Q: What does optB88-vdW give for Al3 Rh4 Ti1 (P4/mmm)?
A: The average DOS within approximately ±0.4 eV of the Fermi level is 0.566 states/eV per atom.

Task: estimate the DFT-PBEsol result for Fe3 Pd5 (Cmmm).
Answer: average DOS within approximately ±0.4 eV of the Fermi level 0.854 states/eV per atom, spin polarization around the Fermi energy -57.88 % and largest local spin magnetic moment μ<sub>spin</sub> 3.130 μB